First-principles data

formula & space group & case & functional & result \\
\hline
ordered GeS$_{1.5}$Se$_{0.5}$ & - & 2D form, same cell size and shape as Sn$_2$S$_3$Se & hybrid DFT (HSE06) & ⟨d$_{NN}$⟩ 2.494 angstrom; vertical distance between the top and bottom atoms 2.969 angstrom; ⟨d⟩ from the Ge site to its 6 NNs 2.512 angstrom \\
zincblende Si$_{0.5}$Sn$_{0.5}$ & - & +1.5% (111) biaxial strain, out-of-plane dimension fixed & DFT (r2SCAN) & ⟨d$_{NN}$⟩ 2.618 angstrom; shortest Si–X distance (X in the first shell) 2.618 angstrom; maximum distance from Si to its first-shell neighbors 2.635 angstrom \\
CaCuOSe & P4/nmm & same cell size and shape as CaCuOTe & DFT (r2SCAN) & ⟨d$_{NN}$⟩ 2.313 angstrom; ⟨d⟩ from the Se site to its 5 NNs 2.744 angstrom \\
TiNiSi-type MnCoGe & - & [100]–[001] shear strain: +1.12% & DFT (PBEsol) & ⟨d$_{NN}$⟩ 2.374 angstrom; shortest Co–X distance (X in the first shell) 2.299 angstrom; maximum distance from Co to its first-shell neighbors 2.338 angstrom \\
LaFCl$_2$ & R3m & +1.5% strain along the [1$\bar{1}$00] axis, no transverse cell relaxation & HSE06+D3 & ⟨d$_{NN}$⟩ 2.696 angstrom; shortest Cl–X distance (X in the first shell) 2.978 angstrom; maximum distance from Cl to its first-shell neighbors 3.017 angstrom \\
PbZnSe2 & P4/mmm & on the lattice of PbCdSe2 & DFT (r2SCAN) & ⟨d$_{NN}$⟩ 2.975 angstrom; ⟨d⟩ from the Zn site to its 6 NNs 2.975 angstrom \\
NiAs-type ScTe & - & -1.5% (10$\bar{1}$0) biaxial strain, out-of-plane dimension fixed & DFT (r2SCAN) & ⟨d$_{NN}$⟩ 2.921 angstrom; shortest Te–X distance (X in the first shell) 2.921 angstrom; maximum distance from Te to its first-shell neighbors 2.929 angstrom \\
MoAsP & Pca2$_1$ & +2% (001) biaxial strain, out-of-plane dimension fixed & DFT (r2SCAN) & ⟨d$_{NN}$⟩ 2.368 angstrom; shortest P–X distance (X in the first shell) 2.207 angstrom; maximum distance from P to its first-shell neighbors 2.535 angstrom \\
Pt$_3$Ag$_2$Cu$_2$ & C2/m & same cell size and shape as Co$_3$Ag$_2$Cu$_2$ & DFT (PBEsol) & ⟨d$_{NN}$⟩ 2.533 angstrom; ⟨d⟩ from the Pt site to its 12 NNs 2.621 angstrom \\
BaCaRuInO6 & F-43m & on the lattice of BaCaRuAlO6 & hybrid DFT (HSE06) & ⟨d$_{NN}$⟩ 2.047 angstrom; ⟨d⟩ from the In site to its 6 NNs 2.004 angstrom \\
Pb$_4$SnS$_2$Se$_3$ & R$\bar{3}$m & +2% (0001) biaxial strain, out-of-plane dimension fixed & DFT (r2SCAN) & ⟨d$_{NN}$⟩ 3.052 angstrom; shortest Pb–X distance (X in the first shell) 3.038 angstrom; maximum distance from Pb to its first-shell neighbors 3.121 angstrom \\
Sb4SSe3Te2 & R3m & -3% biaxial strain in the (0001) plane, other dimensions held & HSE06+D3 & ⟨d$_{NN}$⟩ 2.814 angstrom; shortest Se–X distance (X in the first shell) 2.753 angstrom; maximum distance from Se to its first-shell neighbors 2.960 angstrom \\
Sr2ZnO3 & P-3m1 & on the lattice of Ca2ZnO3 & DFT (PBEsol) & ⟨d$_{NN}$⟩ 2.265 angstrom; ⟨d⟩ from the Sr site to its 6 NNs 2.385 angstrom \\
Cd$_3$ZnS$_3$Se & R3m & same cell size and shape as Pb$_3$ZnS$_3$Se & DFT (PBEsol) & ⟨d$_{NN}$⟩ 2.509 angstrom; ⟨d⟩ from the Cd site to its 6 NNs 2.958 angstrom \\
NiS$_2$ & P6$_3$mc & -3.6% strain along the [11$\bar{2}$0] axis, no transverse cell relaxation & r2SCAN+D3(BJ) & ⟨d$_{NN}$⟩ 2.222 angstrom; shortest S–X distance (X in the first shell) 2.221 angstrom; maximum distance from S to its first-shell neighbors 2.241 angstrom \\
Cu3AsSe4 & Pm & on the lattice of Cu3AsS4 & DFT (r2SCAN) & ⟨d$_{NN}$⟩ 2.320 angstrom; ⟨d⟩ from the Se site to its 4 NNs 2.446 angstrom \\
MgPt$_2$Si$_2$ & Cmcm & same cell size and shape as MgNi$_2$Si$_2$ & DFT (r2SCAN) & ⟨d$_{NN}$⟩ 2.342 angstrom; ⟨d⟩ from the Pt site to its 4 NNs 2.324 angstrom \\
CrCo3Sb4 & P-3m1 & spins up-up-down & DFT (PBEsol) & ⟨d$_{NN}$⟩ 2.557 angstrom \\
RuPtCoAl$_3$ & P4mm & +3% (001) biaxial strain, out-of-plane dimension fixed & DFT (PBEsol) & ⟨d$_{NN}$⟩ 2.578 angstrom; shortest Co–X distance (X in the first shell) 2.530 angstrom; maximum distance from Co to its first-shell neighbors 3.077 angstrom \\
CoPt$_7$ & I4/mmm & +1.6% (001) biaxial strain, out-of-plane dimension fixed & DFT (PBEsol) & ⟨d$_{NN}$⟩ 2.729 angstrom; shortest Co–X distance (X in the first shell) 2.712 angstrom; maximum distance from Co to its first-shell neighbors 2.782 angstrom \\
SrPd$_5$Ge$_2$ & Immm & +3.6% (001) biaxial strain, out-of-plane dimension fixed & DFT (r2SCAN) & ⟨d$_{NN}$⟩ 2.587 angstrom; shortest Sr–X distance (X in the first shell) 3.304 angstrom; maximum distance from Sr to its first-shell neighbors 4.124 angstrom \\
MgZnSiAl$_2$ & I4mm & same cell size and shape as MgZnGaAl$_2$ & DFT (r2SCAN) & ⟨d$_{NN}$⟩ 2.585 angstrom; ⟨d⟩ from the Si site to its 5 NNs 2.543 angstrom \\
rosiaite (PbSb$_2$O$_6$) & - & +1.5% strain along the [1$\bar{1}$00] axis, no transverse cell relaxation & DFT (PBEsol) & ⟨d$_{NN}$⟩ 2.075 angstrom; shortest Pb–X distance (X in the first shell) 2.560 angstrom; maximum distance from Pb to its first-shell neighbors 2.579 angstrom \\
RuCo$_5$Cu$_2$ & Immm & [001]–[100] shear strain: +4.5% & DFT (r2SCAN) & ⟨d$_{NN}$⟩ 2.504 angstrom; shortest Ru–X distance (X in the first shell) 2.504 angstrom; maximum distance from Ru to its first-shell neighbors 2.585 angstrom \\
hexagonal close-packed Al & - & [0001]–[11$\bar{2}$0] shear strain: +1.8% & DFT (r2SCAN) & ⟨d$_{NN}$⟩ 2.811 angstrom; shortest Al–X distance (X in the first shell) 2.811 angstrom; maximum distance from Al to its first-shell neighbors 2.852 angstrom \\
K$_3$AsS$_4$ & I$\bar{4}$3m & same cell size and shape as Rb$_3$AsS$_4$ & hybrid DFT (HSE06) & ⟨d$_{NN}$⟩ 2.600 angstrom; ⟨d⟩ from the K site to its 4 NNs 3.290 angstrom \\
PdSn3 & Pmmn & +1% biaxial strain in the (001) plane, other dimensions held & DFT (r2SCAN) & ⟨d$_{NN}$⟩ 2.790 angstrom; shortest Pd–X distance (X in the first shell) 2.767 angstrom; maximum distance from Pd to its first-shell neighbors 2.813 angstrom \\
Nb$_3$FeCu & Fmmm & same cell size and shape as Zr$_3$FeCu & DFT (r2SCAN) & ⟨d$_{NN}$⟩ 2.542 angstrom; mean first-shell distance at the Nb site 2.955 angstrom \\
Cd$_2$BiSbO$_6$ & R$\bar{3}$ & same cell size and shape as Zn$_2$BiSbO$_6$ & DFT (r2SCAN) & ⟨d$_{NN}$⟩ 2.027 angstrom; ⟨d⟩ from the Cd site to its 3 NNs 2.136 angstrom \\
La$_2$PdPtGe$_2$N$_2$ & P$\bar{4}$m2 & +1.6% strain along the [110] axis, no transverse cell relaxation & DFT (r2SCAN) & ⟨d$_{NN}$⟩ 2.157 angstrom; shortest Ge–X distance (X in the first shell) 1.892 angstrom; maximum distance from Ge to its first-shell neighbors 1.892 angstrom \\
Bi$_5$SbS$_4$Te$_5$ & P3m1 & +2% (0001) biaxial strain, out-of-plane dimension fixed & HSE06+D3 & ⟨d$_{NN}$⟩ 2.936 angstrom; shortest Te–X distance (X in the first shell) 2.977 angstrom; maximum distance from Te to its first-shell neighbors 3.255 angstrom \\
MgV$_2$O$_4$ & Fd$\bar{3}$m & same cell size and shape as MgCo$_2$O$_4$ & DFT (PBEsol) & ⟨d$_{NN}$⟩ 1.886 angstrom; ⟨d⟩ from the V site to its 6 NNs 1.955 angstrom \\